DFT results

When PbF3 (space group Fm-3m) is calculated with rev-vdW-DF2, the calculated bandgap energy is 2.31 eV.
When monoclinic AlGa3SnAs2Se (space group Cm) is calculated with PBEsol, the ΔEf is -0.26 eV/atom.
We ran HISS on tetragonal Ta2CrRu (space group P4/mmm) (remark: without LO-TO splitting) and found that its top zone-centre optical mode is 333 cm-1.
When rhombohedral ordered Cd0.8Zn0.2S0.8Se0.2 (space group R3m) (biaxial ε∥ = +2.4%, (0001) plane) is calculated with r2SCAN, the total (electronic + ionic) dielectric constant is 9.7.
We ran r2SCAN+rVV10 on tetragonal NiPtAl2 (space group I-4m2) (in the NiCuAl2 lattice) and found that its density of electronic states g(E) within roughly 0.2 eV on either side of the Fermi level is 0.230 states/eV per atom, its Fermi velocity averaged over the Fermi surface is 8.109 10⁵ m/s and its maximum local spin moment is 0.000 μ_B.
We ran LDA on monoclinic ordered In0.5Ga0.5As0.5Sb0.5 (space group Cc) (remark: without LO-TO splitting) and found that its top zone-centre optical mode is 254 cm-1.
We ran HSE06 on tetragonal SrAl2Se4 (space group P4/nbm) and found that its calculated bandgap energy is 3.68 eV.
When tetragonal Mg2La2Pd (space group I4/mmm) is calculated with PET-MAD-S 1.6 (machine-learned potential), the lowest zone-center optical phonon frequency (negative if imaginary) is 37.32 cm-1.